Computed values

| Formula | Case | Functional | Remark | Result |
|---|---|---|---|---|
| SiO2(101) (α-cristobalite, OCH3 coverage 4.9 nm⁻²) | reaction OMe* + MoOCl4 → Cl* + MoOCl3(OMe), 1.63 nm² supercell | ωB97M-V//r2SCAN+rVV10 | not checked against measurements | reaction energy to the adsorbed products, relative to the separated reactants -0.40 eV; reaction energy from the separated reactants to the separated products 0.07 eV; by-product desorption energy 0.48 eV |
| bare (111) face of copper | reaction Ru(EtCp)2 → Ru(EtCp)* + EtCp* (Ru(EtCp)2 = bis(ethylcyclopentadienyl)ruthenium) at a full inhibitor layer of 1-hexene (bound by BuCHCH2 → C6H11* + ½ H2; 2.7 per nm²), less one molecule per cell,, 1.48 nm² supercell | r2SCAN+rVV10 | not checked against measurements; the inhibitors move aside, over an unknown barrier | reaction energy to the adsorbed products, relative to the separated reactants 0.49 eV |
| amorphous HfO2 surface with an OH density of 6.7 nm⁻² | reaction C4H11O3Si* + H* → Si(nBu)(OH)3 at a full inhibitor layer of butyltrihydroxysilane (bound by Si(nBu)(OH)3 + OH* → SiC4H11O3* + H2O; 4.2 per nm²), 1.19 nm² supercell | transition-state theory on r2SCAN+rVV10 | this method missed its lab check on layers' densities and losses; one patch of a glass that a learned potential made; the loss may only thin the layer; the reference surface relaxed to a lower form | log10 of the site-normalised net rate (s⁻¹) at 150 °C, parallel reactions not considered -7.6; log10 of the site-normalised net rate (s⁻¹) at 250 °C, parallel reactions not considered -2.0; log10 of the site-normalised net rate (s⁻¹) at 350 °C, parallel reactions not considered 1.7; log10 of the site-normalised net rate (s⁻¹) at 450 °C, parallel reactions not considered 4.4 |
| bare (110) face of tungsten | NH3 adsorbed on a full inhibitor layer of aniline (bound by aniline → C6H6N* + ½ H2; 2.7 per nm²), lateral cell area 1.48 nm², under 10 Pa of gas | transition-state theory on optB88-vdW//r2SCAN+rVV10 | r2SCAN+rVV10 missed its lab check on layers' densities and losses; includes a rearrangement of the surface | log10(equilibrium coverage) of the molecularly adsorbed species at 250 °C, as a fraction of sites and with reactions neglected -10.3 |
| clean TiN(100) surface | reaction [C4H9S]* + WOCl4 → Cl* + [C4H9S]WOCl3 at a full inhibitor layer of butanethiol (bound by BuSH → C4H9S* + ½ H2; 5.6 per nm²), 1.78 nm² supercell | r2SCAN+rVV10 | not checked against measurements; other bonds change too; the reference layer relaxed to a lower form | reaction energy from the separated reactants to the separated products 0.71 eV |
| bare Ru(0001) | reaction [C2H4S2]H* + Hf(NMe2)4 → [C2H4S2]Hf(NMe2)3* + HNMe2 (Hf(NMe2)4 = tetrakis(dimethylamido)hafnium) at a full inhibitor layer of 1,2-ethanedithiol (bound by ethanedithiol → C2H5S2* + ½ H2; 3.2 per nm²), less one molecule per cell,, 1.57 nm² cell, gas at 10 Pa | transition-state theory on rev-vdW-DF2//r2SCAN+rVV10 | not checked against measurements; with estimated vibrations | activation energy for reaction out of the adsorbed state from the Arrhenius equation at 250 °C 0.13 eV; log10(k/s⁻¹) from the adsorbed state at 250 °C 7.3; log10 of the rate constant of the reverse reaction in s⁻¹ at 250 °C 2.1; Arrhenius activation energy of the gaseous product's desorption step, 250 °C 0.57 eV; log10 of the desorption rate constant of the gaseous product in s⁻¹ at 250 °C 12.6; log10 of the reaction probability at 250 °C -3.7 |
| wz-CoO(0001) with 5.7 bridging OH nm⁻², as a model of the native oxide on cobalt | HfI4 adsorbed, 1.40 nm² supercell | optB88-vdW//r2SCAN+rVV10 | not checked against measurements; includes a rearrangement of the surface; this method nearly closes the oxide's gap | energy of molecular adsorption, with negative values meaning bound -3.87 eV |
| bare Mo(110) | reaction [C5H14NSi]* + Ta(NtBu)(NMe2)3 → NMe2* + [C5H14NSi]Ta(NtBu)(NMe2)2* (Ta(NtBu)(NMe2)3 = (tert-butylimido)tris(dimethylamido)tantalum) at a full inhibitor layer of (dimethylamino)trimethylsilane (bound by SiMe3(NMe2) → SiC5H14N* + ½ H2; 2.0 per nm²), 1.54 nm² cell, gas at 10 Pa | transition-state theory on rev-vdW-DF2//r2SCAN+rVV10 | not checked against measurements; an unconfirmed saddle; with estimated vibrations | log10(k/s⁻¹) from the adsorbed state at 250 °C -9.9 |